Computed values

Within r2SCAN meta-GGA, Nb2LaO6 (C2/m) is found to have an energy of formation of -3.14 eV/atom.
Ga3FeSc (Pm-3m) was studied in r2SCAN meta-GGA, where its energy of formation equals -0.40 eV/atom.